When an O atom (bonded to 1 In, 1 Ga and 1 Zn; 3.98 Å from the defect) at an O vacancy with one H 4.0 Å away (charge -1; as H on metal; the missing O was bonded to 1 In, 1 Ga and 1 Zn; the metals nearest to the vacant site are Ga at 1.4 Å, In at 1.7 Å, Zn at 2.2 Å, Zn at 3.3 Å and In at 3.5 Å) in amorphous InGaZnO4 is calculated with LAK on r2SCAN geometries (remark: such values missed their lab check; a learned potential made the glass; metals trap two of the electrons, and in HSE06 such forms are almost never as stable as charge +1), the quadrupole coupling C_Q of ¹⁷O is 5.36 MHz.